Simulation summary

The Cu_{Zn}–S_{O} center in zincite (ZnO) (charge 0, spin 1/2, about Cs symmetry, nucleus: Zn with 3 O at 1.96 Å and 1 S at 2.25 Å, 3.66 Å from the atom with the most spin, mean of 2 alike) was studied in HSE06 hybrid DFT (remark: the isotropic part lacks core polarization), where its ⁶⁷Zn Fermi contact parameter a equals -2.29 MHz and its axial hyperfine parameter b(⁶⁷Zn) (where A∥ = a + 2b) equals -0.20 MHz. Mg in solid solution in Ta2C (P-3m1, No. 164) (element-rich limits at μi = μi(pure element) or where a vacancy formation energy reaches zero, other compounds neglected) was studied in r2SCAN meta-GGA (remark: not checked against measurements), where its Ta-rich equilibrium activation enthalpy of interstitial diffusion, with its most stable site as the zero of energy equals 8.24 eV and its C-rich equilibrium activation enthalpy of interstitial diffusion, with its most stable site as the zero of energy equals 9.34 eV.